* orthorhombic TaAlPt$_2$O$_8$ (Imm2): r2SCAN, Reuss's bound at 300 K r2SCAN-calculated K$_{Reuss}$ at 300 K 237.7 GPa
* rhombohedral Th$_2$CN (R$\bar{3}$m): r2SCAN, Reuss's bound at 300 K r2SCAN-calculated K$_{Reuss}$ at 300 K 165.7 GPa
* monoclinic Ni$_4$Ta$_4$GeSi$_3$ (Pm): r2SCAN, Reuss's bound at 300 K r2SCAN-calculated K$_{Reuss}$ at 300 K 223.8 GPa
* tetragonal Mg$_2$KCsF$_6$ (P4/mmm): r2SCAN, Reuss's bound at 300 K r2SCAN-calculated K$_{Reuss}$ at 300 K 67.9 GPa
* cubic KB$_6$ (Pm$\bar{3}$m): r2SCAN, Reuss's bound at 300 K r2SCAN-calculated K$_{Reuss}$ at 300 K 134 GPa
* rock-salt NbC: r2SCAN, Reuss's bound at 300 K r2SCAN-calculated K$_{Reuss}$ at 300 K 301 GPa; vs experiment: bulk modulus 300 GPa (ultrasonic)